First-principles data

- SrPbFeNbO6 [F-43m]: revTPSS (remark: not the ground state; doubtful: the cell and its end members may not have kept one structure) enthalpy of mixing ΔH_mix from the Fm-3m end members Sr2FeNbO6 and Pb2FeNbO6 -1.185 meV/atom